First-principles data

| formula | symmetry | theory | remark | energy of mixing from LiCuCl2 and NaCuCl2 in the P3m1 structure [meV/atom] |
|---|---|---|---|---|
| NaLi$_{2}$Cu$_{3}$Cl$_{6}$ | #157 | PBE+U | - | -6.547 |
| Na2LiCu3Cl6 | P31m | r2SCAN | doubtful: it includes the strain energy of another functional's geometry | -3.675 |